Calculated properties

ZrPtAl (space group P-62m, no. 189) | r²SCAN+rVV10 | net magnetic moment μ 0.00 μB per atom